DFT results

| Formula | Space group | System | Method | Remark | Result |
|---|---|---|---|---|---|
| a-SiO2 terminated by OH at an areal density of 4.1 nm⁻² | - | band of the Si-O stretch of OH bonded to Si (mixed with the antisymmetric Mo-O stretch of O bonded to Mo and Si; Si-O stretch of O bonded to Mo and Si; the lower in wavenumber of 2 such; one mode per cell) at the reacting site after the step O-H* + O-MoCl4* → (O)2MoCl3* + HCl (earlier: MoCl5 binds at O-H and loses Cl as HCl), lateral cell size 1.5 nm² | r2SCAN+rVV10 | one small patch, and a learned potential made the glass; the product may have lower forms | avg. bond length (stretching bonds) 1.615 angstrom; Cartesian IFC between the bonded atoms in the bond direction 28.5 eV/Å²; portion of the band attributable to the stated motion 32 % |
| gaseous GaMe2Cl⁺ | - | doublet, cation of: chlorodimethylgallium | ωB97X-D3(BJ) | - | shortest center-to-ligand Ga-C distance 1.934 angstrom; center-to-ligand d_max(Ga–C) 2.289 angstrom; internuclear separation R(Ga–Cl) 2.065 angstrom; C–Ga–C interatomic angle 106 deg; smallest ∠(C–Ga–Cl) 102 deg; maximum bond angle θ(C-Ga-Cl) 152 deg |
| CO on the 2×1 Ge(100) surface, each dimer half OH- and half H-terminated, with the OH ends all on one side of the row | - | molecular adsorption, coverage 0.78 nm⁻² | r2SCAN+rVV10 | at best metastable, as a reacted form is lower in r2SCAN+rVV10 | Bader net charge on the adsorbed molecule or its fragments 0.01 e; adsorbate-induced shift of the vacuum level -0.05 eV |
| amorphous InGaZnO4 of low density (4.75 g/cm³) | - | O atom (bonded to 2 In and 1 Zn; 3.43 Å from the defect) at interstitial H (charge +1; as a hydroxyl; nearest metals Zn at 2.5 Å, In at 2.6 Å, Ga at 2.6 Å, Zn at 2.6 Å and Zn at 2.8 Å) | r²SCAN | such values missed their lab check; a learned potential made the glass; includes a lasting rearrangement of the glass | ¹⁷O quadrupole coupling constant (C_Q) 4.92 MHz; asymmetry parameter η of the electric field gradient tensor 0.32 |
| the second intermediate in the aqueous cleavage of the Si-O bond of Si(OH)2F-OSi(OH)3 (a cluster model of SiO2) by HF2⁻ | - | 3 further explicit waters, etchant at 1 mol/L, associative path; at this point: adduct | ωB97M-V/SMD//B3LYP-D4 | - | Si-O Wiberg bond order (bond to the leaving group) 0.39; q_IAO(central Si) 1.97 e; leaving O atom charge (IAO) -0.90 e |
| clean (0001) facet of Ru | - | reaction Ru(dmbd)(CO)3 → C9H9O3Ru* + H* (by C-H scission; Ru(dmbd)(CO)3 = tricarbonyl(2,3-dimethylbutadiene)ruthenium) at a full inhibitor layer of butylphosphonic acid (bound by BuPO3H2 → PC4H10O3* + ½ H2; 5.7 per nm²), less one molecule per cell,, lateral cell area: 1.57 nm² | r2SCAN+rVV10 | not checked against measurements; from a constrained structure, not a true saddle; the reference layer relaxed to a lower form | transition-state energy referenced to the reactants at infinite separation 3.17 eV; activation energy Ea referenced to the adsorbed state 3.61 eV; ΔE‡ shift of the TS level by the inhibitor (inhibited − uninhibited, best site on each) 7.02 eV |
| an isolated pair of neutral P and Ca atoms | - | lowest electronic state found, head-on collision, by centre-of-mass energy | scalar-relativistic Hartree-Fock | not checked against measurements | r_min at 1 eV 2.192 angstrom; r_min at 3 eV 1.983 angstrom; r_min at 10 eV 1.595 angstrom; r_min at 30 eV 1.258 angstrom; r_min at 100 eV 0.966 angstrom; r_min at 300 eV 0.690 angstrom |
| gas-phase dissociation IrCp(CO)(PMe3)⁻ → IrCp(PMe3)⁻ + CO | - | - | ωB97M-V//ωB97X-D3(BJ) | not checked against measurements; the ion is at best metastable; a dipole-bound anion wouldn't show in this basis | D(0 K) 1.80 eV |
| anatase titanium dioxide | - | diffusion of Ti-site W via Ti vacancies, path: the lowest for long-range travel along one line, charge -2 | HSE | not checked against measurements | lowest principal value of the elastic dipole difference, saddle point minus orientation-averaged ground state (positive = expansive) -7.3 eV; intermediate principal value of the saddle-point elastic dipole tensor relative to the orientation-averaged ground state (positive = expansive) -7.3 eV; highest principal value of the activation elastic dipole tensor (saddle point minus orientation-averaged ground state, positive for expansion) 12.2 eV |
| inward diffusion of F at the Cu(111) surface | - | 2.0 F atoms/nm², from its most stable site on the surface to that up to 2.15 Å deep | rev-vdW-DF2 + harmonic transition-state theory | not checked against measurements | decimal logarithm of the rate constant k in reciprocal seconds at 200 °C -16.0; decimal logarithm of the rate constant k in reciprocal seconds at 300 °C -11.0; decimal logarithm of the rate constant k in reciprocal seconds at 400 °C -7.6 |
| the gas-phase dissociative electron attachment e⁻ + GeMe(NMe2) → GeMe⁻ + NMe2 | - | - | B2GP-PLYP-D3(BJ)//ωB97X-D3(BJ) | not checked against measurements | thermochemical threshold Eth(0 K) 2.61 eV |
| gaseous SiH3(Me-amd)⁺ | - | doublet, rearranged, cation of: (N,N'-dimethylacetamidinato)silane | ωB97X-D3(BJ) | - | shortest Si–H distance 1.480 angstrom; shortest Si–N distance 1.793 angstrom |
| 4H-silicon carbide | - | Be(Si) defect, 4H polytype, Si(h) site, q = -2, no phonon-carrier scattering, defect concentration 1×10²⁰ cm⁻³, T = 300 K, RTA | r2SCAN + T-matrix and Boltzmann transport | this method missed its lab check on dopants that give free carriers; the defect's scattering is probably a little low; the change in the bonds probably reaches beyond the atoms calculated | ν at 50% cumulative κL 4.3 THz; phonon mean free path ℓ at which the normalised accumulated κ is 50% 950 nm |
| gas-phase reaction Rh(EtCp)(CO)2 + NH3 → Rh(NH2)(CO)2 + EtCpH | - | - | ωB97M(2)//PBE0-D3(BJ) | not checked against measurements | ΔH(298 K) of reaction 209.4 kJ/mol |
| unsupported ultrathin film of alpha-phase Al2O3 (corundum, R-3c) consisting of 8 cation layers parallel to (01-12) | - | indexed with a = 4.8 Å, b = 4.8 Å, c = 13.0 Å, coverage of 1 H2O per 24 Å² on each surface | r2SCAN on r2SCAN+rVV10 geometries | not checked against measurements | 0 K formation energy E_f relative to bulk corundum (R-3c) and H2O(g) 163.6 meV per cation |
| BaPtSn3 | #107 | r²SCAN geometry | LAK + Boltzmann transport with a constant relaxation time | the same calculation in r2SCAN missed its lab check on Hall coefficients for a constant mean free path | ordinary RH at 295 K (H ∥ a, low-field limit, negative if electron-like) 4.14 ×10⁻¹⁰ m³/C; ordinary Hall resistivity per unit field ρH/B at 295 K for weak B along c (negative for electron-like conduction) 7.27 ×10⁻¹⁰ m³/C; directional mean of the ordinary Hall coefficient for ωcτ ≪ 1 at 295 K (RH < 0 for electrons) 5.18 ×10⁻¹⁰ m³/C |
| vapor-phase SiF2 insertion into a bond of SnCl4 producing Sn(SiClF2)Cl3 | - | - | CCSD(T)//ωB97X-D3(BJ) | the same calculation in ωB97M-V missed its lab check on activation energies; its basis overbinds saddles with such heavy atoms, so the barrier is probably too low | enthalpy of the singlet transition state relative to the separated reactants at 298 K 14.8 kJ/mol |
| gallium arsenide | #216 | ordered alloy with Cd substituting for 1 of 8 Ga atoms, neutral Ga7CdAs8 supercell, space group F-43m, uniaxial tension along [111], all other stress components relaxed | r²SCAN | - | volume change at 1% tensile strain 0.5 %; volume change at 2.5% tensile strain 1.2 %; volume change at 5% tensile strain 2.6 %; volume change at 7.5% tensile strain 4.1 %; volume change at 10% tensile strain 5.9 %; volume change at 12.5% tensile strain 7.8 % |
| F-precovered Ir(111) (7.8 × 10¹⁴ F cm⁻²): H2* → 2 H* | - | simulation cell of 1.03 nm² in the surface plane | harmonic transition-state theory on optB88-vdW//rev-vdW-DF2 | the same calculation in rev-vdW-DF2 missed its lab check on clean surfaces' barriers; an adsorbed state may be short-lived | log10 k_fwd (s⁻¹) at 200 °C 12.9; log10 k_fwd (s⁻¹) at 300 °C 13.0; log10 k_fwd (s⁻¹) at 400 °C 13.0 |
| layered hexagonal polymorph of ZnO with its layers kept planar | - | cell relaxed to zero stress | GGA-PBEsol | - | cell parameter a 3.410 angstrom; lattice parameter c 4.487 angstrom |
| AlN (wurtzite), Zn content 12.5% and Ti content 12.5% of cation sites | - | stress-free, Al36Zn6Ti6N48 SQS supercell, one configuration | GGA-PBEsol | not checked against measurements | cell parameter a 3.159 angstrom; lattice parameter c 5.005 angstrom |
| amorphous multicomponent oxide with In, Ga and Zn cations in a mole ratio of 3:2:1 | - | O atom (neighbours Ga at 1.99 Å (which has 5 O), In at 2.08 Å (5 O), In at 2.13 Å (5 O), In at 2.63 Å (6 O); 2.96 Å from the defect) at an O vacancy (charge +1; the missing O was bonded to 1 In, 1 Ga and 1 Zn; nearest metals In at 2.2 Å, Ga at 2.5 Å, Zn at 2.6 Å, Zn at 2.7 Å and In at 3.4 Å) | r²SCAN | a learned potential made the glass; it may ionize in a larger cell; this form is never the stable one in HSE06 | atomic s spin population ρs in the PAW sphere 0.006 electrons; np↑ − np↓ within the atomic PAW sphere 0.023 electrons |
| polar orthorhombic (Pca21) HfO2 with In on 6.25% of the cation sites and Ta on 6.25% of the cation sites | - | zero stress, one Hf28In2Ta2O64 SQS supercell, coherent switching, oxygen moving across the cation planes, Pbcm pathway | DFT-LDA | not checked against measurements | energy barrier for polarization reversal 160.0 meV per formula unit; energy of the switched state relative to the initial state, with the dopant sites unchanged 0.6 meV per formula unit; c-axis spontaneous polarization, half the polarization change on switching 67.7 μC/cm2 |
| amorphous multicomponent oxide with In, Ga and Zn cations in a mole ratio of 1:1:4 | - | O atom (neighbours Zn at 1.92 Å (which has 4 O), Ga at 1.96 Å (5 O), Zn at 1.96 Å (5 O), Zn at 2.24 Å (5 O)), defect-free quenched configuration #1, spectral broadening 1 eV, measured ZnO peak used as the energy calibration standard | r2SCAN with a full core hole | not checked against measurements; a learned potential made the glass | peak absorption cross section at the oxygen K edge (1st peak out of 4) 1.11 Mb; O K-edge XANES peak height (absolute cross section, 2nd of 4 peaks) 0.59 Mb; O K-edge NEXAFS cross section at the 3rd of 4 maxima 0.88 Mb; O K-edge XAS peak cross-section (peak 4 of 4) 0.43 Mb |